Simulation summary

We ran r2SCAN+rVV10 on an isolated Au adatom on Cu(100) under 1.5% biaxial tensile strain and found that its energy change on exchange with a surface atom is 0.149 eV.